First-principles data

LaGaSe2 (R-3m) was studied in r2SCAN, where its net magnetization equals 0.0 μB/atom.
CsSnF3 (cesium tin fluoride) (R3c) was studied in r2SCAN+rVV10, where its net magnetization equals 0.0 μB/atom.
Na2Be(N3)N (Aea2) was studied in r2SCAN, where its net magnetization equals 0.0 μB/atom.
BaSr2SiO (Imma) was studied in r2SCAN, where its net magnetization equals 0.0 μB/atom.
ScGaHfS5 (P-3m1) was studied in r2SCAN+rVV10, where its net magnetization equals 0.0 μB/atom.
Within r2SCAN, KTeOF3 (P42/n) is found to have a net magnetization of 0.0 μB/atom.
Sr3Ru(CN)4 (P-1) was studied in r2SCAN+rVV10, where its net magnetization equals 0.0 μB/atom.
MgAl2Ge2 (P-3m1) was studied in PBEsol, where its net magnetization equals 0.0 μB/atom.
ZnWO4 (P2/c) was studied in r2SCAN, where its net magnetization equals 0.0 μB/atom.
Cs2S2O7 (cesium pyrosulfate) (P1) was studied in PBEsol, where its net magnetization equals 0.0 μB/atom.
Mg6Pd (I4/mmm) was studied in r2SCAN, where its net magnetization equals 0.0 μB/atom.
CaYPdH5 (I4mm) was studied in r2SCAN, where its net magnetization equals 0.0 μB/atom.